First-principles data

bulk AlSb (F-43m) in which Te substitutes for 6.25% of the Sb (N_Te = 1.1×10²¹ cm⁻³), periodic array of neutral dopants, at the undoped r2SCAN+rVV10 lattice, no spin-orbit coupling by LAK on r²SCAN geometries (remark: the same calculation in HSE06 missed its lab check) → theoretical carrier-induced bandgap shift at matched electron density (undoped host, uniform neutralising background) -0.004 eV
Al-doped MgZnO₂ (Pmc2₁), 6.25% Al_Zn, 1.3×10²¹ cm⁻³, ordered alloy, periodic array of neutral dopants, at the undoped r2SCAN lattice, no spin-orbit coupling by TASK on r²SCAN geometries (remark: the same calculation in HSE06 missed its lab check) → theoretical carrier-induced bandgap shift at matched electron density (undoped host, uniform neutralising background) -0.095 eV, absorption-edge blueshift for the pristine host with as many added electrons and a uniform compensating background 0.948 eV, Drude effective mass of the pure host with as many conduction electrons on a homogeneous positive background 0.512 m₀, Drude plasma frequency of the pristine host with the same electron concentration and a uniform compensating background 1.89 eV
GaAlAs2 (P-4m2) with Be on 6.25% of the Ga sites (6.8×10²⁰ cm⁻³), ordered alloy, periodic array of neutral dopants, at the undoped r2SCAN lattice, no spin-orbit coupling by LAK on r²SCAN geometries (remark: the same calculation in HSE06 missed its lab check) → theoretical band gap change of the undoped host at the same hole concentration in a jellium background 0.009 eV, increase in the absorption threshold energy on adding the same number of holes to the undoped host in jellium 0.226 eV, m*_h,opt of the undoped host at matched carrier density with jellium compensation 0.500 m₀, bare plasma frequency ω_p of the pristine host at equal hole density in a uniform neutralising background 1.37 eV
InGaZnO₄ (R3m) containing 1.4×10²¹ cm⁻³ of P_Ga defects (11.1% of Ga sites), crystal with Ga and Zn in separate layers, periodic array of neutral dopants, at the undoped r2SCAN lattice, site symmetry m, no spin-orbit coupling by LAK on r²SCAN geometries (remark: the same calculation in HSE06 missed its lab check; another form is close in energy, and other methods may prefer it) → theoretical carrier-induced bandgap shift at matched electron density (undoped host, uniform neutralising background) 0.033 eV, absorption-edge blueshift for the pristine host with as many added electrons and a uniform compensating background 1.894 eV, Drude effective mass of the pure host with as many conduction electrons on a homogeneous positive background 0.623 m₀, Drude plasma frequency of the pristine host with the same electron concentration and a uniform compensating background 2.46 eV